Crystal  Space group  Case  Functional  Remark  Result
α-cristobalite SiO2(101) with 4.9 Q³ silanols/nm²  -  intact adsorbed Ni(acac)2, 0.61 nm⁻² coverage  r2SCAN on r2SCAN+rVV10 geometries  -  shift of the vacuum level by the adsorbate (relative to the adsorbate-free surface) -0.77 eV
bare Mo(110)  -  band of the umbrella of CH3 bonded to Al (one mode per cell) at the reacting site after the step AlMe3 → AlMe2* + Me*, 1.1 nm² cell  r2SCAN+rVV10  such values missed their lab check in r2SCAN+rVV10; the product may have lower forms  harmonic wavenumber 1180 cm-1; harmonic wavenumber with D in place of H 921 cm-1
reaction Rh(MeCp)(chd)* → Rh(cyclo[C(CH2)CHCHCHCH])(chd)* + H* on Rh(111) precovered with 10.2 H per nm²  -  1.57 nm² cell, chd: 1,3-cyclohexadiene  RPBE//rev-vdW-DF2  -  energy of the transition state less that on the clean surface, both relative to the gas 0.25 eV
gallium arsenide (GaAs)  -  O(As)–S(As) complex, charge +1, spin 1/2, about Cs symmetry, nucleus: As with 4 Ga at 2.45 to 2.47 Å, 10.12 Å from the atom with the most spin  DD-PBE0 on HSE06 geometries  this charge is never the stable one; rough, as it's sensitive to the k-mesh  quadrupole coupling eQVzz/h of ⁷⁵As -9.67 MHz
4H-SiC  P63mc  vanadium (V, which isn't a vacancy) on Si's site next to interstitial C, 4H polytype, charge +2, spin 1/2, on the quasi-cubic site of Si, about Cs symmetry, nucleus: Si with 4 C at 1.87 to 1.88 Å, 3.27 Å from the atom with the most spin, mean of 2 alike  r2SCAN on HSE06 geometries  the isotropic part lacks core polarization  isotropic ²⁹Si hyperfine coupling a -17.0 MHz; axial ²⁹Si hyperfine coupling b (A∥ = a + 2b) -1.60 MHz
Co  P6_3/mmc  isolated 1.19 nm thick (0001) slab, 6 atomic planes, ordered array of 9.6 H adatoms per nm² on the upper surface  RPBE on rescaled PBEsol geometries  -  largest atomic magnetic moment 1.76 μB; lowest atomic magnetic moment (negative if opposed to the largest) -0.02 μB; net sum of the atomic magnetic moments (per 13-atom cell) 20.16 μB
hexagonal La2O3  -  Y(La)–O(i) complex, charge -1, spin 1/2, about Cs symmetry, nucleus: La with 7 O at 2.28 to 2.77 Å, 4.65 Å from the atom with the most spin  DFT-HSE06  this charge is never the stable one  net spin on the atom (in its Voronoi cell) 0.001 electrons; net p spin on the atom (in its PAW sphere) 0.001 electrons; net d spin on the atom (in its PAW sphere) 0.001 electrons
amorphous Al2O3 on bixbyite In2O3(001)  -  O atom (bonded to 1 Mg at 2.10 Å and 3 In at 2.10 to 2.23 Å; bonded to the added Mg; 2.4 Å into the bixbyite In2O3 from the interface) at Mg on In's site with added H (charge 0; 3.8 Å into the bixbyite In2O3 from the interface) in a stack  r2SCAN ΔSCF on HSE06 geometries  atoms' shifts narrowly missed their lab check; one small model of the interface  core-level O 1s binding-energy shift (relative to the mean line inside the bixbyite In2O3 without the defect) -0.25 eV
tungsten silicide (WSi2)  I4/mmm  vacancy-mediated migration of potassium, substitutional on the Si site, paired with a Si vacancy, chemical potentials limited by the elemental phases or spontaneous vacancy formation, competing compounds neglected  optB86b-vdW on r2SCAN geometries  the same calculation in r2SCAN missed its lab check; may not be converged with the cell's size; diffusion in real samples may be far faster  activation energy of diffusion with equilibrium vacancies (W-rich) 1.79 eV; activation energy of diffusion with equilibrium vacancies (Si-rich) 2.25 eV
the reaction Al(CH3CH(CH2)CH3)2(Cp)* → Al(CH3CH(CH2)CH3)2* + (Cp)* on Al/Cu-terminated η2-CuAl(001) (axes b < c < a)  -  -  rev-vdW-DF2  -  Al-C distance in the transition state (breaking bond) 2.74 Å; magnitude of the transition state's imaginary frequency (rigid slab) 25 cm-1; net Bader charge on the adsorbate in the transition state -0.36 e; zero-point correction to the forward barrier 0.03 eV
bare (0001) surface of β-Si3N4  -  reaction WF5* → WF4* + F* (further dissociation; following WF6 → WF5* + F*; the grafted W is bonded to three N of the surface), 1.50 nm² supercell  r2SCAN+rVV10  the starting surface has a lower form  F-Si distance at the transition state (a bond that the reaction forms) 4.14 Å; W-F distance at the transition state (a bond that the reaction breaks) 2.11 Å; lower bound on the transition state's imaginary frequency 168 cm-1
amorphous phase of In-Ga-Zn-O with 5:1:3 cation stoichiometry  -  Ga atom (bonded to 4 O; 2.38 Å from the defect) at interstitial H (charge +1; as a hydroxyl; nearest metals Zn at 2.4 Å, Ga at 2.4 Å, In at 2.4 Å, In at 2.5 Å and Zn at 2.6 Å)  DFT-r2SCAN  such values missed their lab check; a learned potential made the glass  quadrupole coupling C_Q of ⁷¹Ga -8.0 MHz; field-gradient asymmetry η 0.57